Q: What does SevenNet-l3i5 (machine-learned potential) give for HfZr₃CN₃ (P3m1, trigonal) (remark: without LO-TO splitting)?
A: The ω_max(Γ) is 715 1/cm.

Q: What does DFT (PBEsol) give for TaW₂N₃ (P4/mmm, tetragonal) (remark: without LO-TO splitting)?
A: The ω_max(Γ) is 655 1/cm.

Task: estimate the CHGNet 0.3.0 (machine-learned potential) result for antiperovskite Ca₃SnO (Pm-3m, cubic) (remark: without LO-TO splitting).
Answer: ω_max(Γ) 145 1/cm

Task: estimate the r2SCAN meta-GGA result for Ir2CuNi (I-4m2) (remark: without LO-TO splitting).
Answer: ω_max(Γ) 241 1/cm

Q: What does DFT (PBEsol) give for MgCdSSe (P3m1) (at 2 GPa) (remark: without LO-TO splitting)?
A: The ω_max(Γ) is 336 1/cm.

Q: What does DFT (PBEsol) give for YRu₂GeSi (I4mm, tetragonal) (+3% (001) biaxial strain, out-of-plane dimension fixed) (remark: without LO-TO splitting)?
A: The ω_max(Γ) is 367 1/cm.

Q: What does DFT (PBEsol) give for Hf₃FeAl₄ (P4/mmm, tetragonal) (remark: without LO-TO splitting)?
A: The ω_max(Γ) is 387 1/cm.

Q: What does DFT (PBEsol) give for KCaBr₃ (potassium calcium bromide) (Cmcm, orthorhombic) (-0.75% (001) biaxial strain) (remark: without LO-TO splitting)?
A: The ω_max(Γ) is 218 1/cm.

Task: estimate the rVV10 result for HfVSe₄ (P2/m, monoclinic) (remark: without LO-TO splitting).
Answer: ω_max(Γ) 239 1/cm

Q: What does DFT (PBEsol) give for GaPd₂Cu (Fm-3m, cubic) (remark: without LO-TO splitting)?
A: The ω_max(Γ) is 208 1/cm.

Task: estimate the DFT (PBEsol) result for K₃BiTe₄ (I-43m, cubic) (remark: without LO-TO splitting).
Answer: ω_max(Γ) 144 1/cm

Task: estimate the r2SCAN+D3(BJ) result for ordered In₀.₅Ga₀.₅S₀.₂₅Te₀.₇₅ (P3m1, trigonal) (-1.5% (0001) biaxial strain) (remark: without LO-TO splitting).
Answer: ω_max(Γ) 292 1/cm

Q: What does DFT (PBEsol) give for MgHg5Se4Te2 (P3m1) (+2% biaxial strain in the (0001) plane) (remark: without LO-TO splitting)?
A: The ω_max(Γ) is 235 1/cm.

Task: estimate the r2SCAN+D3(BJ) result for Sr₂CdH₆ (Fm-3m, cubic) (remark: without LO-TO splitting).
Answer: ω_max(Γ) 1325 1/cm

Task: estimate the r2SCAN meta-GGA result for Mg₃N₂ (magnesium nitride) (R-3c, rhombohedral) (-0.5% [0001] uniaxial strain) (remark: without LO-TO splitting).
Answer: ω_max(Γ) 573 1/cm

Task: estimate the DFT (PBEsol) result for BaZnO₂ (barium zincate) (Cmcm, orthorhombic) (at 10 gigapascals) (remark: without LO-TO splitting).
Answer: ω_max(Γ) 698 1/cm

Task: estimate the DFT (PBEsol) result for CoPt2Al4 (R-3m) (-1.2% biaxial strain in the (0001) plane) (remark: without LO-TO splitting).
Answer: ω_max(Γ) 356 1/cm

Task: estimate the r2SCAN meta-GGA result for Rb₃O₄F (I4/mmm, tetragonal) (remark: without LO-TO splitting).
Answer: ω_max(Γ) 1220 1/cm

Task: estimate the DFT (PBEsol) result for GaAlNAs (P2221) (remark: without LO-TO splitting).
Answer: ω_max(Γ) 537 1/cm

Task: estimate the r2SCAN meta-GGA result for CaIn₂O₄ (calcium indate) (Fd-3m, cubic) (-3.6% (001) biaxial strain) (remark: without LO-TO splitting).
Answer: ω_max(Γ) 611 1/cm

Q: What does HSE12s give for LuNi4Al (F-43m) (remark: without LO-TO splitting)?
A: The ω_max(Γ) is 349 1/cm.

Q: What does MACE-MPA-0 (machine-learned potential) give for Sc₄Se₃O₄ (Amm2, orthorhombic) (remark: without LO-TO splitting)?
A: The ω_max(Γ) is 488 1/cm.

Q: What does DFT-LDA give for YFe₂Si₂ (I4/mmm, tetragonal) (remark: without LO-TO splitting)?
A: The ω_max(Γ) is 444 1/cm.

Task: estimate the r2SCAN meta-GGA result for AgRbK₂OI₂ (I4mm, tetragonal) (remark: without LO-TO splitting).
Answer: ω_max(Γ) 481 1/cm